Calculations on ScIn3/AlN(000-1) with r2SCAN with HSE06 band edges (remark: this method failed its lab check) yield a φ_Bn of 1.97 eV and a φ_Bp of 3.63 eV.

Calculations on RuB2/AlAs(001) with r2SCAN with HSE06 band edges (remark: this method failed its lab check) yield a φ_Bn of 0.69 eV and a φ_Bp of 1.30 eV.

With r2SCAN with HSE06 band edges, we obtain for NbGa3 on ZnO(10-10) (remark: this method failed its lab check) a φ_Bn of -0.09 eV and a φ_Bp of 2.59 eV.

With r2SCAN with HSE06 band edges, we obtain for Pb/ZnSe(110) (remark: this method failed a lab check: a barrier's change between two contacts on one III–V crystal; this method failed a lab check: a barrier's change between two nitrides or other such compounds on Si or Ge) a φ_Bn of 0.90 eV and a φ_Bp of 1.39 eV. As measured, Pb on ZnSe has a Schottky barrier for electrons of 1.15 eV (300 K, n-type; average where reported values spread).